HISS run on C on Si's site with added F near the interface of nitrided SiO2 on the polar faces of 4H-SiC, 3.2 Å into the 4H-SiC from interface 1, the Si face, (0001), of 4H-SiC against nitrided SiO2 (remark: one site in one model; shallow levels aren't counted; the passivant doesn't stay bonded at the defect) finished: equilibrium charge state for E_F = E_VBM of 4H-SiC = 1 e, stable charge state at the CBM of 4H-SiC = -1 e